Simulation summary

1. bare Pt(111) versus amorphous SiO2 with 4.1 OH per nm², initial uptake of tricarbonyl(trimethylenemethane)ruthenium after the inhibitor aniline (100 Pa; a full layer wherever it stays), precursor at 10 Pa: transition-state theory on r2SCAN+rVV10 (no better than guessing on published processes) (remark: this method missed its lab check on sticking probabilities; first steps on ideal surfaces, not a film's selectivity; one patch of a glass that a learned potential made; the reference surface relaxed to a lower form; the slab has a lower form; this approach missed its lab check on selectivity) base-10 logarithm of the uptake rate on Pt(111) relative to SiO₂ at 150 °C 6.7